Na2HCl (R-3m) / PBEsol / hole mass (harmonic mean over directions) 1.956 m_e / shear modulus (Hill average) 14.14 GPa / Young's modulus (Hill average) 35.48 GPa / elastic constant C11 41.19 GPa / elastic constant C12 17.26 GPa
Nb2CAs MAX phase (P63/mmc), +2.4% biaxial strain in the (0001) plane, other dimensions held / r²SCAN / density of states within about 0.2 eV of the Fermi level 0.328 states/eV per atom / energy relative to the unstrained cell 23.28 meV/atom / mean in-plane stress, positive in tension 10.34 GPa
CoNiAl2 (Pm) / PET-OMat-S (machine-learned potential) / bulk modulus 164 GPa
Ce2SbBi (R-3m) / PET-OMat-S (machine-learned potential) / volume 35 Å³ per atom
1T-SnSe2 (P-3m1), -1.5% uniaxial strain along [0001] / HSE06 / computed smallest direct gap 1.246 eV; vs experimental value: unstrained SnSe2 (CdI2 type (C6), P-3m1): smallest direct gap = 1.62 eV (direct transition, optical absorption)
ScInO3 (R-3), -1% biaxial strain in the (0001) plane / HSE06 / computed band gap 4.6 eV
Ag2InGaTe4 (Ama2), -2% biaxial strain in the (001) plane / PBE / longest distance from Te to its first shell of neighbours 3.000 Å / strain normal to the (001) plane 2.685 %
Hf3S2Se3Te (P3m1), +1.2% biaxial strain in the (0001) plane / PBE+D3(BJ) / energy relative to the unstrained cell 2.753 meV/atom / mean in-plane stress, positive in tension 1.436 GPa
C16 Zr2Rh / revTPSS / density of states within about 0.2 eV of the Fermi level 1.377 states/eV per atom
V6GaGe (Pm-3), -1% biaxial strain in the (001) plane / PBEsol / magnetic moment 0.0 μB per atom
Li2AsBiO6 (R3) / PET-OMAD-S+D3(BJ) (machine-learned potential) / elastic constant C44 18.35 GPa / Poisson's ratio (Hill average) 0.297 / longitudinal speed of sound in a polycrystal 4.662 km/s / transverse speed of sound in a polycrystal 2.505 km/s / elastic Debye temperature 378.6 K
Cd3HgZnSe5 (Cc) / r²SCAN / hole mass (harmonic mean over directions) 0.194 m_e / energy relative to the Cm order with 33% unlike pairs -3.974 meV/atom
ZrTiS2Se2, sheet, +2% uniaxial strain in its plane, at right angles to a shortest lattice vector / PBEsol / transverse strain in the plane -0.377 %
Ca2TaSnO6 (P4/mmm) / PBE / volume 14 Å³ per atom
Cr2F5 (C2/c) / r²SCAN (remark: doubtful: it includes the strain energy of another functional's geometry) / formation energy -2.9 eV per atom
Hf4ZrC2N3 (Imm2), -1.5% biaxial strain in the (001) plane / PBE / lattice constant a 3.203 Å / lattice constant b 4.519 Å / lattice constant c 16.39 Å / density 12.19 g/cm³ / mean distance to the nearest neighbour 2.254 Å / shortest distance from N to its first shell of neighbours 2.246 Å